Calculated properties

When an atomically thin sheet of MoS4W (space group Cm) (1L) is calculated with LDA, the EA is 4.13 eV.